First-principles data

formula, space group, system, method, result, experiment
Hf3W3C5, Cm, -, r2SCAN, unit cell dimension a 5.473 Å; unit-cell parameter b 9.462 Å; c-axis length 5.492 Å; conventional-cell β 109.6 deg, -
W2MoC3, Cm, -, r2SCAN, unit cell dimension a 7.592 Å; unit-cell parameter b 2.916 Å; c-axis length 11.58 Å; mass density 13.25 g cm⁻³; average nearest-neighbor distance ⟨d_NN⟩ 2.197 Å; conventional-cell β 102.4 deg, -
ordered Si0.5Ge0.25Sn0.25, P3m1, -, PBE, unit cell dimension a 4.117 Å; c-axis length 6.783 Å, -
B2 IrGa, -, "Ag substituting for Ir (Ag_Ir), site fraction 1/16", r2SCAN, unit cell dimension a 3.038 Å; average distance from the impurity site to the 8 nearest atoms 2.649 Å; relative variation of the volume per atom 0.783 %, -
ScAlP2, P3m1, -, PBEsol, unit cell dimension a 3.999 Å; c-axis length 6.608 Å, -
Ga6P3As2Sb, P3m1, "C substituting for As (site 1 of 2), 1 in 6", PBE, unit cell dimension a 3.954 Å; c-axis length 19.82 Å; average distance from the impurity site to the 4 nearest atoms 2.050 Å; relative variation of the volume per atom -4.052 %, -
titanium digermanide, -, "(001) slab, ≈11-Å-thick layer", PBEsol, unit cell dimension a 4.994 Å; unit-cell parameter b 8.525 Å; average nearest-neighbor distance ⟨d_NN⟩ 2.613 Å; vertical distance between the top and bottom atoms 8.979 Å, -
La3YO6, Pm, -, r2SCAN, unit cell dimension a 6.046 Å; unit-cell parameter b 3.878 Å; c-axis length 6.693 Å; conventional-cell β 90.21 deg, -
Hf2TiN3, P-3m1, -, PBE, unit cell dimension a 3.159 Å; c-axis length 7.655 Å; mass density 11.21 g cm⁻³; average nearest-neighbor distance ⟨d_NN⟩ 2.214 Å; shortest nearest-neighbor distance 2.192 Å, -
Mg3S2Se, P3m1, "As substituting for S (site 2 of 2), 1 in 8", LDA, unit cell dimension a 4.031 Å; c-axis length 10.00 Å; average distance from the impurity site to the 4 nearest atoms 2.572 Å; relative variation of the volume per atom 1.749 %, -
ordered Sn0.25Si0.25Ge0.5, P3m1, "Sc substituting for Sn (Sc_Sn), site fraction 1/9", LDA, unit cell dimension a 4.055 Å; c-axis length 6.835 Å; average distance from the impurity site to the 4 nearest atoms 2.586 Å; relative variation of the volume per atom 0.082 %, -
titanium monosilicide, Cmmm, -, PBE, unit cell dimension a 3.642 Å; unit-cell parameter b 4.227 Å; c-axis length 3.802 Å; mass density 4.309 g cm⁻³; average nearest-neighbor distance ⟨d_NN⟩ 2.632 Å; shortest nearest-neighbor distance 2.632 Å, "TiSi (FeB type, Pnma): density 4.34 g/cm³"